La₃N₂Cl (P6₃/mmc, hexagonal) | r²SCAN | interband imaginary permittivity ε″ at 3 eV 2.0 | interband imaginary permittivity ε″ at 5 eV 6.3
Cu2Ag2Au7 (Imm2) | r²SCAN | interband imaginary permittivity ε″ at 3 eV 7.0 | interband imaginary permittivity ε″ at 5 eV 4.4
scandium silicide (ScSi₂) (Cmcm, orthorhombic) | r²SCAN | interband imaginary permittivity ε″ at 0.5 eV 51 | interband imaginary permittivity ε″ at 0.75 eV 34 | interband imaginary permittivity ε″ at 1 eV 29 | interband imaginary permittivity ε″ at 1.25 eV 18 | interband imaginary permittivity ε″ at 1.5 eV 18 | interband imaginary permittivity ε″ at 2 eV 20
magnesium platinum germanide (Mg₅Pt₆Ge) (Cmmm, orthorhombic) | r²SCAN | interband imaginary permittivity ε″ at 0.5 eV 40 | interband imaginary permittivity ε″ at 0.75 eV 36 | interband imaginary permittivity ε″ at 1 eV 30 | interband imaginary permittivity ε″ at 1.25 eV 24 | interband imaginary permittivity ε″ at 1.5 eV 19 | interband imaginary permittivity ε″ at 2 eV 15
calcium gold indium silicide (Ca₃AuIn₃Si₂) (P-62m, hexagonal) | r²SCAN | interband imaginary permittivity ε″ at 3 eV 15 | interband imaginary permittivity ε″ at 5 eV 4.9
Mn₂RhZn intermetallic (F-43m, cubic) | r²SCAN | interband imaginary permittivity ε″ at 0.5 eV 42 | interband imaginary permittivity ε″ at 0.75 eV 42 | interband imaginary permittivity ε″ at 1 eV 31 | interband imaginary permittivity ε″ at 1.25 eV 27 | interband imaginary permittivity ε″ at 1.5 eV 25 | interband imaginary permittivity ε″ at 2 eV 21
Mg₃Pd₂Ga intermetallic (Fd-3m, cubic) | r²SCAN | interband imaginary permittivity ε″ at 0.5 eV 95 | interband imaginary permittivity ε″ at 0.75 eV 44 | interband imaginary permittivity ε″ at 1 eV 26 | interband imaginary permittivity ε″ at 1.25 eV 20 | interband imaginary permittivity ε″ at 1.5 eV 18 | interband imaginary permittivity ε″ at 2 eV 23
Sc3Ag4Ge4 (Immm) | r²SCAN | interband imaginary permittivity ε″ at 3 eV 17 | interband imaginary permittivity ε″ at 5 eV 7.7
copper gallium germanide (Cu₆GaGe) (P-6m2, hexagonal) | r²SCAN | interband imaginary permittivity ε″ at 3 eV 9.9 | interband imaginary permittivity ε″ at 5 eV 8.4
MgSn₄ intermetallic (P2₁/c, monoclinic) | r²SCAN | interband imaginary permittivity ε″ at 3 eV 14 | interband imaginary permittivity ε″ at 5 eV 4.6
HfZrRh intermetallic (P4/nmm, tetragonal) | r²SCAN | interband imaginary permittivity ε″ at 3 eV 17 | interband imaginary permittivity ε″ at 5 eV 9.7
Ga₂ZnPdIr₂Zr₃ (Amm2, orthorhombic) | r²SCAN | interband imaginary permittivity ε″ at 0.5 eV 92 | interband imaginary permittivity ε″ at 0.75 eV 40 | interband imaginary permittivity ε″ at 1 eV 21 | interband imaginary permittivity ε″ at 1.25 eV 19 | interband imaginary permittivity ε″ at 1.5 eV 19 | interband imaginary permittivity ε″ at 2 eV 23
Ti₅Ru₆Ga intermetallic (Immm, orthorhombic) | r²SCAN | interband imaginary permittivity ε″ at 0.5 eV 29 | interband imaginary permittivity ε″ at 0.75 eV 18 | interband imaginary permittivity ε″ at 1 eV 7.8 | interband imaginary permittivity ε″ at 1.25 eV 11 | interband imaginary permittivity ε″ at 1.5 eV 28 | interband imaginary permittivity ε″ at 2 eV 32
V₂FeRu₃ intermetallic (P4/mmm, tetragonal) | r²SCAN | interband imaginary permittivity ε″ at 0.5 eV 71 | interband imaginary permittivity ε″ at 0.75 eV 34 | interband imaginary permittivity ε″ at 1 eV 30 | interband imaginary permittivity ε″ at 1.25 eV 47 | interband imaginary permittivity ε″ at 1.5 eV 42 | interband imaginary permittivity ε″ at 2 eV 38
Ca4In3Sn (P4/mmm) | r²SCAN | interband imaginary permittivity ε″ at 0.5 eV 53 | interband imaginary permittivity ε″ at 0.75 eV 23 | interband imaginary permittivity ε″ at 1 eV 22 | interband imaginary permittivity ε″ at 1.25 eV 16 | interband imaginary permittivity ε″ at 1.5 eV 17 | interband imaginary permittivity ε″ at 2 eV 8.6
magnesium platinum silicide (MgPt₅Si) (P4/mmm, tetragonal) | r²SCAN | interband imaginary permittivity ε″ at 3 eV 15 | interband imaginary permittivity ε″ at 5 eV 6.4